| Crystal | Space group | Case | Theory | Remark | Defect formation enthalpy ΔHf [eV] |
|---|---|---|---|---|---|
| Zn₈Hf₃Sc | No. 156 | neutral zinc on the hafnium site (next to 3 Hf, 1 Sc and 12 Zn), 36-atom cell, from the pure elements | MACE-MPA-0 (machine-learned potential) | - | 0.2 |
| Zr₂NaAsTe₂ | No. 166 | neutral tellurium self-interstitial, 24-atom cell, from the pure elements | GGA-PBEsol | - | 2.4 |
| In6GaSb7 | P1 | neutral O interstitial, 28-atom cell, from the pure elements | r²SCAN | - | -1.5 |
| LaBa₃S₄ | No. 13 | neutral barium-site vacancy (site 3 of 3), 32-atom cell, from the pure elements | r²SCAN+SOC | doubtful: it includes the strain energy of another functional's geometry | 2.7 |
| Ta2NbVO10 | Amm2 | neutral O vacancy (site 1 of 6), 28-atom cell, from the pure elements | OFR2 | doubtful: it includes the strain energy of another functional's geometry | 4.2 |
| W₃VTa₂ | No. 123 | neutral tungsten-site vacancy (14-fold site), 24-atom cell, from the pure elements | optB88-vdW | doubtful: it includes the strain energy of another functional's geometry | 3.2 |
| PtSeTe | No. 156 | neutral platinum on the selenium site, 27-atom cell, from the pure elements | r²SCAN+rVV10 | doubtful | 0.5 |
| AlIn₂Sc₄N₇ | No. 44 | neutral aluminum on the indium site (site 1 of 2), 28-atom cell, from the pure elements | LDA | doubtful: it includes the strain energy of another functional's geometry | -2.5 |
| ZnMgSSe | No. 186 | neutral sulfur-site vacancy, 32-atom cell, from the pure elements | GGA-PBEsol | - | 3.8 |
| ZnCdSiO₄ | No. 8 | neutral oxygen-site vacancy (site 2 of 6), 28-atom cell, from the pure elements | r²SCAN | doubtful: a reported test of magnetic order or of stability may not show what is said of it | 4.9 |
| Hf6CN5 | P2/m | neutral N vacancy (site 1 of 3), 24-atom cell, from the pure elements | MACE-MPA-0 (machine-learned potential) | - | 3.5 |
| Ga₄BAs₃Sb₂ | No. 160 | neutral arsenic-site vacancy (site 1 of 3), 40-atom cell, from the pure elements | GGA-PBEsol | doubtful | 1.8 |
| TaMoCuAl8 | Cm | neutral Cu-on-Al antisite (next to 7 Al, 3 Cu and 2 Mo), 33-atom cell, from the pure elements | optB88-vdW | doubtful: it includes the strain energy of another functional's geometry | 0.3 |
| Ga₂ZnY | No. 123 | neutral yttrium-site vacancy, 32-atom cell, from the pure elements | r²SCAN | - | 3.3 |
| Cu₂MgP₂O₈ | No. 1 | neutral copper-site vacancy (site 2 of 2), 26-atom cell, from the pure elements | GAM | doubtful: it includes the strain energy of another functional's geometry | 2.9 |
| Sn₅Ge₈Si | No. 8 | neutral germanium-site vacancy (site 6 of 8), 42-atom cell, from the pure elements | GGA-PBEsol | doubtful | 1.1 |
| AlCrTi₄N₂ | No. 187 | neutral chromium on the aluminum site, 32-atom cell, from the pure elements | SevenNet-l3i5 (machine-learned potential) | - | 2.3 |
| AlZn₃ScO₆ | No. 160 | neutral aluminum on the zinc site (site 2 of 3), 33-atom cell, from the pure elements | r²SCAN+rVV10 | - | -2.0 |
| Nb₂Ti₂SrO₆ | No. 123 | neutral oxygen-site vacancy (4-fold site), 33-atom cell, from the pure elements | SevenNet-0 (machine-learned potential) | - | 5.5 |
| AuPd₃Te₈ | No. 12 | neutral tellurium on the palladium site (site 1 of 2), 36-atom cell, from the pure elements | GGA-PBEsol | - | 1.5 |
| Ni₂Co₅Mn | No. 123 | neutral cobalt-site vacancy (next to 8 Co and 4 Ni), 32-atom cell, from the pure elements | MACE-MPA-0 (machine-learned potential) | - | 1.7 |
| Ac2SiBr2 | - | neutral Ac vacancy in a sheet, 35-atom cell, from the pure elements | GGA-PBEsol | - | 5.0 |
| Pd₁₂Sr | No. 71 | neutral nitrogen at an interstitial site, 26-atom cell, Pd-rich | optB88-vdW | doubtful: it includes the strain energy of another functional's geometry | 0.9 |
| V₄PS₈ | No. 216 | neutral sulfur-site vacancy (4-fold site), 26-atom cell, from the pure elements | MACE-MPA-0 (machine-learned potential) | - | 1.3 |
| Y4Ga3Al | Pmm2 | neutral Xe interstitial, 32-atom cell, from the pure elements | r²SCAN-L | doubtful: it includes the strain energy of another functional's geometry | 5.8 |
| W₂TaB₄ | No. 71 | neutral boron-site vacancy (9-fold site), 35-atom cell, from the pure elements | GGA-PBEsol | - | 0.5 |
| MoCa₆O₈ | No. 225 | neutral hydrogen at an interstitial site, 30-atom cell, from the pure elements | r²SCAN | - | 0.6 |
| In3Se2S | C2/m | neutral S-on-Se antisite (site 2 of 2), 36-atom cell, from the pure elements | r²SCAN+rVV10 | doubtful: it includes the strain energy of another functional's geometry | -0.2 |
| GaCo₂W | No. 123 | neutral cobalt on the tungsten site, 32-atom cell, from the pure elements | SOGGA11 | doubtful: it includes the strain energy of another functional's geometry | 0.1 |
| Bi₂Sc₂Sb₂Te₉ | - | neutral antimony on the tellurium site (site 8 of 9) in a sheet, 30-atom cell, from the pure elements | MS1 | doubtful: it includes the strain energy of another functional's geometry | 1.1 |
| PbInRh₃S₂ | No. 166 | neutral lead-site vacancy, 28-atom cell, from the pure elements | PET-OMAD-S (machine-learned potential) | - | 2.1 |
| SnGa₃Ag₁₂ | No. 123 | neutral silver-site vacancy (site 2 of 5), 32-atom cell, from the pure elements | PET-OMat-S (machine-learned potential) | - | 0.4 |